First-principles data

Calculations on a (110) thin film of CsCl (thickness t ≈ 8 Å) with LDA yield an electron affinity of 1.22 eV.